Calculated properties

r2SCAN meta-GGA gives the zirconium iridium phosphide ZrIrP [P6<sub>3</sub>mc] a magnetic moment of 0.00 Bohr magnetons per atom.